Calculated properties

With DFT (r2SCAN), we obtain for the ordered Ca2AgIn0.5Ga0.5(11-20) surface (R-3m) (10.4 Å thick film) an E_vac − E_F of 3.16 eV.